- Sn4GeSeTe4 (space group R3m, no. 160), (11-20)-oriented surface, 8.8 Å thin film: GGA-PBE surface energy per unit area 0.19 J m-2